DFT results

| compound | system | functional | result |
|---|---|---|---|
| polar orthorhombic HfO2 whose cation sites are 6.25% Gd and 3.12% Ti, with 1.56% of the O sites vacant to compensate | stress-free, one quasi-random Hf29Gd2TiO63 cell | HSE06 | tr(ε^S)/3 (static, relative) 23.1; static relative permittivity εr along the long axis a at constant strain 19.1; εb at fixed strain (static) 23.6; static k value along the polar c axis at fixed strain 26.5 |
| clean Mo(110) | inhibitor layer of diethyl disulfide (bound by Et2S2 → 2 C2H5S*), 1.54 nm² cell, 0.7 molecules per nm² | r²SCAN+rVV10 | fraction of the surface shadowed by the molecules' van der Waals spheres 0.24; largest gap diameter 8.9 Å; ⟨z_top⟩ of the adsorbed molecules relative to the surface 5.1 Å |